| crystal | system | theory | remark | core-level Si 2p binding-energy shift (relative to the mean line inside the Si0.75Ge0.25 without the defect) [eV] | initial-state part of the Si 2p shift (relative to the mean line inside the Si0.75Ge0.25 without the defect) [eV] | final-state (screening) part of the Si 2p shift (relative to the mean line inside the Si0.75Ge0.25 without the defect) [eV] |
|---|---|---|---|---|---|---|
| HfO₂/SiO₂/Si₀.₇₅Ge₀.₂₅(001) (channel strained to Si) | Si atom (bonded to 1 H at 1.46 Å and 3 O at 1.63 Å; bonded to the added H; 2.1 Å into the amorphous SiO2 from the Si0.75Ge0.25/SiO2 interface at the channel's lower face) at interstitial H (charge -1; 2.0 Å into the amorphous SiO2 from the Si0.75Ge0.25/SiO2 interface at the channel's lower face) in a stack | PBEsol ΔSCF on HSE06 geometries | atoms' shifts narrowly missed their lab check; one small model of the interface; the alloy is an ordered stand-in; atoms move off their sites; the frozen core made Si's shifts 12% too large in test molecules; includes this model's interface dipole | 2.87 | 0.94 | 1.93 |